Computed values

With r2SCAN, we obtain for Ba6Sr8Ir in R-3 a log-log slope of magnetic moment versus volume of 0.03 and a bulk modulus −V(∂P/∂V) of 10.6 GPa.
Calculations on CrNiP in P-62m with r2SCAN yield a log-log slope of magnetic moment versus volume of 0.95 and a bulk modulus −V(∂P/∂V) of 160 GPa.
With r2SCAN, we obtain for Re3Fe2 in P4132 a log-log slope of magnetic moment versus volume of 1.99 and a bulk modulus −V(∂P/∂V) of 293 GPa.
With r2SCAN, we obtain for Dy2Tl in Pmmn (remark: 4f moments left out) a log-log slope of magnetic moment versus volume of 0.11 and a bulk modulus −V(∂P/∂V) of 58.7 GPa.
Calculations on Ni6Pt5 in P1 with r2SCAN yield a log-log slope of magnetic moment versus volume of 0.78 and a bulk modulus −V(∂P/∂V) of 214 GPa.
Calculations on NbFeCo2 in P4/mmm with r2SCAN yield a log-log slope of magnetic moment versus volume of 0.51 and a bulk modulus −V(∂P/∂V) of 187 GPa.
Calculations on Y5Pd2Zn in I4/mcm with r2SCAN yield a log-log slope of magnetic moment versus volume of 0.52 and a bulk modulus −V(∂P/∂V) of 61.4 GPa.
With r2SCAN, we obtain for Ca5Ga2Sn in I4/mcm a log-log slope of magnetic moment versus volume of 0.36 and a bulk modulus −V(∂P/∂V) of 33.6 GPa.
Calculations on AgRh2F12 in P-1 with r2SCAN+rVV10 yield a log-log slope of magnetic moment versus volume of 0.02 and a bulk modulus −V(∂P/∂V) of 23.6 GPa.
With r2SCAN, we obtain for ordered W0.5Mo0.5Cr in P4/mmm a log-log slope of magnetic moment versus volume of 14.3 and a bulk modulus −V(∂P/∂V) of 264 GPa.
Calculations on Sr2Rh4Sb3As in P-4m2 with r2SCAN yield a log-log slope of magnetic moment versus volume of 2.29 and a bulk modulus −V(∂P/∂V) of 104 GPa.
Calculations on CeRhSb in Pnma with r2SCAN yield a log-log slope of magnetic moment versus volume of 1.38 and a bulk modulus −V(∂P/∂V) of 96.9 GPa.